- rock-salt YN (space group Fm-3m): r²SCAN+rVV10 magnetic moment 0.00 μB/atom
- CrNaCs2Cl6 (space group Fm-3m, cubic): r²SCAN+rVV10 magnetic moment 0.00 μB/atom
- SnLiNaS3 (space group Cc, monoclinic): r2SCAN meta-GGA magnetic moment 0.00 μB/atom
- CuEuOSe (space group P4/nmm, tetragonal): r2SCAN meta-GGA (remark: the magnetic order is undecided) magnetic moment 1.54 μB/atom